{"formula": "InGaZnO4 quenched into the amorphous state at 270 K ps⁻¹", "case": "O atom (neighbours Zn at 1.91 Å (which has 4 O), Zn at 1.95 Å (3 O), Zn at 2.05 Å (4 O), In at 2.23 Å (5 O); 2.68 Å from the defect) at an O vacancy (charge 0; the missing O was bonded to 2 In, 1 Ga and 1 Zn; nearest metals Ga at 1.6 Å, In at 1.9 Å, Zn at 2.0 Å, In at 2.3 Å and In at 3.6 Å)", "xc": "r²SCAN ΔSCF", "remark": "not checked against measurements; a learned potential made the glass", "core-level O 1s binding-energy shift (relative to its element's mean in the defect-free film) [eV]": 0.37}